Computed values

The complex formed by a titanium atom occupying a silicon lattice site and a vacancy on the silicon sublattice (Ti_Si–V_Si) in 4H-carborundum (4H polytype, charge -3, spin 1/2, on the hexagonal site of Si and the quasi-cubic site of Si, about C1 symmetry, nucleus: C with 3 Si at 1.80 to 1.82 Å, 3.37 Å from the atom with the most spin) was studied in r2SCAN on HSE06 geometries (remark: rough, as it's sensitive to the k-mesh; in a test radical the isotropic part was over 25% off the all-electron value), where its A_iso(¹³C) equals 20.0 MHz and its ¹³C anisotropic hyperfine parameter b (A∥ = a + 2b) equals 7.00 MHz.